{"compound": "N in place of O at the 180° domain wall on (010) in polar orthorhombic (Pca21) Hf0.5Zr0.5O2", "system": "with the tetragonal pattern kept and the polar layers in register, cations ordered in planes that alternate along c, at -2% biaxial strain across the polar axis, charge -1, defect at (0.25, 0.75, 0.25) of the non-polar parent's cell, 3-fold O site, one defect per 53 Å² of wall", "method": "LDA on r2SCAN+rVV10 geometries", "remark": "not checked against measurements; uncorrected for its images' field, which can attract the wall", "absolute value of the defect energy difference between the two domains [eV]": 0.041}